gas-phase oxidative addition CuCp + H2O → CuHCp(OH) by ωB97X-D3(BJ) => O–H distance in the product (broken bond) 2.39 Å, Mayer's bond order for the ruptured oxygen-hydrogen bond in the reaction product 0.04, length of the newly formed Cu–O bond in the product 1.79 Å, Cu–O Mayer bond order in the product (new bond) 1.02, length of the newly formed Cu–H bond in the product 1.44 Å, Cu–H Mayer bond order in the product (new bond) 0.79
vapor-phase conversion of Rh(CH2CHCH2)(CO) into RhH(CH2CHCH2)(CH3O)(CO) via CH3OH oxidative addition by ωB97X-D3(BJ) => O–H distance in the product (broken bond) 2.65 Å, Mayer's bond order for the ruptured oxygen-hydrogen bond in the reaction product 0.04, length of the newly formed Rh–O bond in the product 1.98 Å, Rh–O Mayer bond order in the product (new bond) 0.70, length of the newly formed Rh–H bond in the product 1.50 Å, Rh–H Mayer bond order in the product (new bond) 0.94